At the r²SCAN level, Ir2AgCuAl2 in P4mm, #99 shows a density of states within about 0.4 eV of the Fermi level of 0.488 states/eV per atom.
According to rev-vdW-DF2, TiMo2S8 in C2/m has a density of states within about 0.4 eV of the Fermi level of 0.512 states/eV per atom.
At the mTASK level, MgCdRh8Zn4Si2 in I4/mmm, #139 (+4.5% shear strain between [001] and [100]) shows a density of states within about 0.4 eV of the Fermi level of 0.288 states/eV per atom.
According to r²SCAN, ZrPt5Co2 in I4/mmm, #139 (spins alternating (110) planes) has a density of states within about 0.4 eV of the Fermi level of 0.644 states/eV per atom, a largest spin moment on one atom of 2.248 μB and an energy relative to the ferromagnetic start of 84.10 meV per Co atom.